Formula & Case & Functional & Remark & Minimum He projectile energy E_min for the threshold recoil [eV] & Minimum Ne projectile energy E_min for the threshold recoil [eV] & Minimum Ar projectile energy E_min for the threshold recoil [eV] & Minimum Kr projectile energy E_min for the threshold recoil [eV] & Minimum Xe projectile energy E_min for the threshold recoil [eV] & Electron energy at which the maximum energy transfer T_max equals the threshold recoil energy [keV] \\
\hline
initially clean Cu(111) with 4.6 H atoms added per nm² & recoil ejection of Cu from the surface, kick along the outward normal to Cu, 9 Cu-Cu and 2 Cu-H bonds to the surface, 0.91 Å below the highest atom, 0.66 nm² cell at 0 K & r2SCAN molecular dynamics & this method missed its lab check on differences between elements' cohesive energies; it passes close to another atom; from the kinematics of one elastic head-on hit from behind, so not a sputtering threshold & 23.9 & 7.28 & 5.62 & 5.43 & 6.06 & 136 \\